Computed values

| Compound | Space group | Case | Method | Remark | Result |
|---|---|---|---|---|---|
| Ag1 Bi2 Pt1 | P-3m1 | - | PET-OMAD-S (machine-learned potential) | - | elastic constant C44 26.26 GPa; Poisson's ratio (Hill average) 0.363; longitudinal speed of sound in a polycrystal 2.972 km/s; transverse speed of sound in a polycrystal 1.379 km/s; elastic Debye temperature 160.8 K |
| CaPt2GeSi | P4/nmm | (100) surface, 8.5 Å film | DFT-HSE06 | - | work function 4.23 eV |
| Al6 Co1 Ir1 Ni4 | I4mm | neutral Ni on the Al site (Ni_Al) (next to 6 Al, 2 Co, 2 Ir and 4 Ni), calculated in a cell of 24 atoms | vdW-DF-cx | - | density of states within about 0.4 eV of the Fermi level 0.600 states/eV per atom |
| C4 Nb1 Si2 Ti1 | P3m1 | neutral Nb on the Ti site (Nb_Ti), calculated in a cell of 32 atoms | DFT-HSE06 | - | density of states within about 0.4 eV of the Fermi level 0.235 states/eV per atom |
| Ga1 Pt6 Ti1 | P4/mmm | - | DFT-r2SCAN | - | lattice constant a 3.916 Å; lattice constant c 7.821 Å |
| Ga2 La1 Y1 | P4/mmm | (110)-oriented surface, 15.3 Å thick layer | optB88-vdW | - | work function 3.42 eV |
| YIrSi3 | I4mm | Ga substituting for Si (5-fold site), 1 in 15 | rMS-RPBEl | doubtful: it includes the strain energy of another functional's geometry | substitution energy 0.14 eV |
| Ag1 F12 Nb2 | P-1 | - | r²SCAN+D3(BJ) | - | volume 14.3 Å³/atom |
| MgMo4Ir5 | P4/mmm | (110) surface, 7.8 Å film | DFT-HSE06 | doubtful: it includes the strain energy of another functional's geometry | surface energy 3.15 J/m2 |
| B1 Ge2 Hf6 | P31m | neutral vacant Hf site (Va_Hf) (14-fold site), calculated in a cell of 27 atoms | SCAN+rVV10 | - | density of states within about 0.4 eV of the Fermi level 0.701 states/eV per atom |
| Au2 In1 Sn1 | R3m | (11-20)-oriented surface, 7.9 Å thick layer | DFT-HSE06 | doubtful: it includes the strain energy of another functional's geometry | surface energy 0.44 J/m2 |
| InGa3Al4N8 | P1 | neutral In interstitial, 32-atom cell | DFT-PBEsol | doubtful | theoretical widest gap near the Fermi level 0.851 eV |
| Pd3 Rh1 | Pm-3m | neutral Rh on the Pd site (Rh_Pd), supercell size: 32 atoms, chemical potential limit: Rh-rich | DFT-r2SCAN | - | formation energy 0.20 eV |
| Co3 Fe5 | R-3m | - | AM05 | - | density of states within about 0.4 eV of the Fermi level 0.685 states/eV per atom; spin polarisation near the Fermi level -43.85 %; largest spin moment on one atom 2.715 μB |
| Ag1 Cu1 Ge1 Hg1 S4 | I-4 | As incorporated on the S sublattice (As_S), sublattice concentration 1/16 | DFT-HSE06 | doubtful: it includes the strain energy of another functional's geometry | substitution energy 1.48 eV |
| Al5 Fe1 Hf1 | P4/mmm | Zn incorporated on the Fe sublattice (Zn_Fe), sublattice concentration 1/4 | mBEEF | doubtful: it includes the strain energy of another functional's geometry | substitution energy 1.35 eV |